Computed values

HSE06 run on Au5ScSi (P4/mmm) finished: computed bandgap energy = 0.0 eV
HSE06 run on HgZn4STe4 (R3m) finished: computed bandgap energy = 0.7 eV